DFT results

Formula & Space group & System & Theory & Bader charge of the V atom (defect charge +1) [e] & Bader charge of the V atom (defect charge 0) [e] & Bader charge of the V atom (defect charge -1) [e] \\
\hline
Al$_3$GaP$_4$ & P$\bar{4}$3m & vanadium atom occupying a Ga lattice site, chemically ordered alloy & r²SCAN & 1.39 & 1.33 & 1.19 \\